Computed values

According to GGA-PBE, diamond (C) (uniaxial strain ε = -0.8% along [001]) (remark: without LO-TO splitting) has a highest phonon wavenumber at q = 0 (without LO–TO splitting) of 1313 1/cm. Experimentally, unstrained C (diamond, Fd-3m) has a highest zone-centre phonon of 1332 cm⁻¹ (single crystal, Raman).